First-principles data

r²SCAN gives Eu2Os3B5 (space group C2, no. 5) a mean Bader atomic volume of europium of 19.1 Å³, a mean Bader atomic volume of osmium of 19.3 Å³ and a mean Bader atomic volume of boron of 9.3 Å³.
r²SCAN predicts that AgNi4Se8 (space group F-43m) has a mean Bader atomic volume of silver of 21.8 Å³, a mean Bader atomic volume of nickel of 10.6 Å³ and a mean Bader atomic volume of selenium of 24.9 Å³.
r²SCAN gives Nb12NiIn3 (space group Pmmm, no. 47) a mean Bader atomic volume of niobium of 17.6 Å³, a mean Bader atomic volume of nickel of 16.6 Å³ and a mean Bader atomic volume of indium of 20.6 Å³.
r2SCAN+rVV10 predicts that TlAuI2Br6 (space group P-1) has a mean Bader atomic volume of thallium of 32.2 Å³, a mean Bader atomic volume of gold of 23.7 Å³, a mean Bader atomic volume of iodine of 42.1 Å³ and a mean Bader atomic volume of bromine of 35.0 Å³.
r2SCAN+rVV10 gives La4RhIrTe2 (space group P2/m, no. 10) a mean Bader atomic volume of lanthanum of 23.0 Å³, a mean Bader atomic volume of rhodium of 31.5 Å³, a mean Bader atomic volume of iridium of 33.1 Å³ and a mean Bader atomic volume of tellurium of 41.1 Å³.
r²SCAN predicts that CaPdPtGa5 (space group Imm2, no. 44) has a mean Bader atomic volume of calcium of 14.5 Å³, a mean Bader atomic volume of palladium of 21.9 Å³, a mean Bader atomic volume of platinum of 24.8 Å³ and a mean Bader atomic volume of gallium of 16.7 Å³.
r2SCAN+rVV10 gives C20H17O2P (space group Cc) a mean Bader atomic volume of carbon of 11.6 Å³, a mean Bader atomic volume of hydrogen of 6.3 Å³, a mean Bader atomic volume of phosphorus of 4.9 Å³ and a mean Bader atomic volume of oxygen of 17.3 Å³.
r2SCAN+rVV10 predicts that Ba2Ir (space group C2/m, no. 12) has a mean Bader atomic volume of barium of 40.9 Å³ and a mean Bader atomic volume of iridium of 36.9 Å³.
r²SCAN predicts that SrMgAgSn2 (space group I-4m2, no. 119) has a mean Bader atomic volume of strontium of 21.3 Å³, a mean Bader atomic volume of magnesium of 7.7 Å³, a mean Bader atomic volume of silver of 26.9 Å³ and a mean Bader atomic volume of tin of 38.4 Å³.
r²SCAN gives Ta2Ru5B2P (space group P4/mbm, no. 127) a mean Bader atomic volume of tantalum of 12.6 Å³, a mean Bader atomic volume of ruthenium of 14.3 Å³, a mean Bader atomic volume of boron of 7.2 Å³ and a mean Bader atomic volume of phosphorus of 12.4 Å³.
r²SCAN gives Hf2MoRu (space group P4/mmm, no. 123) a mean Bader atomic volume of hafnium of 13.8 Å³, a mean Bader atomic volume of molybdenum of 20.3 Å³ and a mean Bader atomic volume of ruthenium of 21.8 Å³.
r²SCAN gives Sr2Pt4In3Ga (space group P-4m2, no. 115) a mean Bader atomic volume of strontium of 19.3 Å³, a mean Bader atomic volume of platinum of 28.1 Å³, a mean Bader atomic volume of indium of 19.6 Å³ and a mean Bader atomic volume of gallium of 17.5 Å³.
r²SCAN gives BaRh2IrGa4 (space group R-3m, no. 166) a mean Bader atomic volume of barium of 29.1 Å³, a mean Bader atomic volume of rhodium of 20.6 Å³, a mean Bader atomic volume of iridium of 18.2 Å³ and a mean Bader atomic volume of gallium of 15.5 Å³.
r2SCAN+rVV10 gives FrTl3Cl4 (space group Cmmm, no. 65) a mean Bader atomic volume of francium of 41.6 Å³, a mean Bader atomic volume of thallium of 33.5 Å³ and a mean Bader atomic volume of chlorine of 34.3 Å³.
r²SCAN predicts that V4W3Rh (space group Pmmm, no. 47) has a mean Bader atomic volume of vanadium of 10.0 Å³, a mean Bader atomic volume of tungsten of 18.4 Å³ and a mean Bader atomic volume of rhodium of 18.4 Å³.
r²SCAN gives Zr2PtGa2 (space group C2/m) a mean Bader atomic volume of zirconium of 15.4 Å³, a mean Bader atomic volume of platinum of 23.9 Å³ and a mean Bader atomic volume of gallium of 18.4 Å³.